formula, symmetry, method, cell volume per atom [A^3/atom]
SrPbHf2O6, Imm2, DFT-r2SCAN, 13.8
MgCdGe2P4, "I-4, #82", MS0, 22.2
Pb5ZnS5Te, Cm, DFT-PBEsol, 26.5
KMg2Cd2As3, "R-3m, #166", DFT-PBEsol, 25.1